Computed values

crystal, system, method, remark, result
adsorbate-free Ge(100) with buckled Ge-Ge dimers in a p(2×2) arrangement, "O atom (bonded to Mo) of intact adsorbed MoOCl4, at a coverage of 0.78/nm²", HSE06 ΔSCF on r²SCAN+rVV10 geometries, "not checked against measurements; at best metastable, as a reacted form is lower; less sure, as electrons probably drifted into a level that the hole pulls down", core-level O 1s binding-energy shift (relative to O bonded to Mo in gaseous MoOCl4) -2.70 eV
adsorbate-free Si(111) (2×2) surface with adatoms and rest atoms, "surface Si atom (bonded to 3 Si, and to O of the adsorbate; 1.1 Å below the adsorbate-free surface's top heavy atom) beside reacted MoO2Cl2 (split into ClMoO2 (on Si) and Cl (on Si)), at a coverage of 0.65/nm²", HSE06 ΔSCF on r²SCAN+rVV10 geometries, "its lab check passed, but had no case like this; the real surface's full reconstruction is left out; other products may be lower; less sure, as electrons probably drifted into a level that the hole pulls down", "core-level Si 2p3/2 binding energy (from the vacuum level of the adsorbate-free surface, calibrated to one measured line) 104.84 eV; core-level Si 2p3/2 binding-energy shift (relative to the substrate's own line) 0.74 eV"
amorphous InGaZnO_x (In/Ga/Zn molar ratio 1/3/2), "In atom (with a share of the trapped electrons; neighbours O at 2.09, 2.18, 2.38 and 2.40 Å; nearest metal Zn at 2.88 Å; 1.54 Å from the defect) at an O vacancy (charge 0; the missing O was bonded to 1 In, 1 Ga and 2 Zn; nearest metals In at 1.5 Å, Zn at 1.8 Å, Ga at 2.0 Å, Zn at 2.5 Å and Ga at 3.6 Å)", r²SCAN, "such values missed their lab check, which had only other elements; a learned potential made the glass", quadrupole coupling C_Q of ¹¹⁵In 297 MHz; field-gradient asymmetry η 0.76
"OH-terminated α-cristobalite SiO2(101), 4.9 single SiOH/nm²", "reaction O-InCl2* + Sb(SiMe3)3 → O-InCl(Sb(SiMe3)2)* + SiMe3Cl (ligand swap with a co-reactant; following O-H* + InCl3 → O-InCl2* + HCl; the grafted In is bonded to one O and one OH of the surface), 1.63 nm² surface cell", HSE06-D3(BJ)//r²SCAN+rVV10, not checked against measurements, "adsorption energy before reaction (negative if bound) -1.80 eV; reaction energy (from the separated reactants to the separated products) -1.36 eV; reaction energy (from the separated reactants to the adsorbed products, before desorption) -2.10 eV; desorption energy of the gaseous product 0.74 eV"
[Hg(SO4)(OH)(H2O)2]⁻ dissolved in water, "distorted seesaw, singlet, ligand bound by 1 sulfuryl O; ligand, in any protonation state: sulfate", B3LYP-D4/C-PCM with no outer waters, -, O-H bond length of the most positive H 0.969 Å; zero-point energy 203.2 kJ/mol; coordination number of Hg 4
an O vacancy near the interface of orthorhombic HfO2(100) on amorphous Al2O3, "0.1 Å into the orthorhombic HfO2 from interface 2, at a site bonded to 1 Al + 2 Hf", HSE, one site in one model; a metastable level; this method missed its lab check, vertical level above valence band of orthorhombic HfO2 (charge -1 to 0) 4.44 eV; relaxation energy after the vertical transition (charge -1 to 0) 1.10 eV; mass-weighted displacement ΔQ between the charge states (0/-1) 4.5 amu^½ Å
Cu(100) covered with a layer of atomic O, 5.1 O atoms per nm², RPBE on rescaled rev-vdW-DF2 geometries, the same calculation in rev-vdW-DF2 missed its lab check on pure metals, "mean adsorption energy per O atom (O taken from gaseous H2O minus H2, negative if exothermic) 0.77 eV"
the aqueous cleavage of the Si-N bond of SiF3-NHBH2 (a cluster model of SiBN) by F⁻, "3 further explicit waters, etchant at 1 mol/L, associative path", DLPNO-CCSD(T)/CBS//B3LYP-D4 plus ωB97M-V/SMD solvation, this method missed its lab check; ωB97M-V's Si-N barriers are far below those from measured etch rates, "Gibbs energy barrier at 25 °C (largest rise from the reactants or any minimum reached first) 88.9 kJ/mol; log10 of the Eyring rate per bond in s⁻¹ (25 °C, 1 mol/L of etchant) -2.8"
reaction Mo(CH2CHCH2)Cp(CO)2* → Mo(CH2CHCH2)Cp(CO)* + CO* on Mo(110) precovered with 9.1 NH per nm², surface cell area 1.75 nm², harmonic transition-state theory on optB88-vdW//rev-vdW-DF2, "the same calculation in rev-vdW-DF2 missed its lab check on clean surfaces' barriers; the layer has a lower arrangement that the search missed; may be too fast, as any rise to the separated fragments isn't counted", "log10 of the forward rate constant in s⁻¹ (200 °C) 2.0; log10 of the forward rate constant in s⁻¹ (300 °C) 4.0; log10 of the forward rate constant in s⁻¹ (400 °C) 5.5; log10 of the reaction probability per collision from the gas (300 °C, if the layer doesn't block it) 0.0"
InAlP2 (P-4m2) containing 1.4×10²¹ Si atoms/cm³ in place of 12.5% of the Al atoms, "ordered alloy, periodic dopants in charge state q = 0, undoped lattice parameters from r2SCAN, w/o SOC", TASK on r²SCAN geometries, not checked against measurements, energy of the conduction valley at 0.21 of the way from Γ to Z relative to the band edge (undoped host) 0.108 eV; change on doping in the energy of the conduction valley at 0.21 of the way from Γ to Z relative to the band edge -0.031 eV; energy of the conduction valley at R relative to the band edge (undoped host) 0.102 eV; change on doping in the energy of the conduction valley at R relative to the band edge 0.013 eV
interstitial H in the near-interface region of the Al2O3/In0.5Ga0.5As(110) system, "6.0 Å into the amorphous Al2O3 from interface 2, the lower (110) face of In0.5Ga0.5As against Al2O3, bonded to 1 O at charge +1, bonded to 2 Al at charge -1, Fermi level at the VBM of In0.5Ga0.5As, against H2 molecules", HSE, one site in one model; not checked against measurements, formation energy (charge +1) 0.12 eV
"Si0.5Ge0.5(100)-(2×1) with one H on each dimer atom, then O added at 0.8 per nm²", "recoil ejection of SiHO from the surface, kick along the outward normal to the group SiHO as a whole with ligands that it shared with its neighbours, which has 1 Si-Si, 1 Si-Ge and 1 O-Si bonds to the surface and whose Si lies 1.38 Å below the highest atom, 1.22 nm² cell at 0 K", r²SCAN+rVV10 on r²SCAN geometries, not checked against measurements, frozen-atom removal energy (to take neutral SiHO far away with every atom frozen) 7.55 eV